{"compound": "lead magnesium tin telluride Pb2MgSnTe4", "space_group": "P4mm, no. 99", "method": "GGA-PBEsol", "min. optical phonon freq. at Γ (imag. as negative) [cm-1]": 16.05}
{"compound": "Cu2Sb-type manganese aluminum germanide", "space_group": "P4/nmm, no. 129", "method": "HSEsol", "remark": "doubtful", "min. optical phonon freq. at Γ (imag. as negative) [cm-1]": 116.8}
{"compound": "δ′-dititanium nitride", "space_group": "I41/amd, no. 141", "method": "PET-OMat-S (machine-learned potential)", "min. optical phonon freq. at Γ (imag. as negative) [cm-1]": 207.5}
{"compound": "titanium dioxide", "space_group": "R3m, no. 160", "method": "rVV10", "min. optical phonon freq. at Γ (imag. as negative) [cm-1]": -278.7}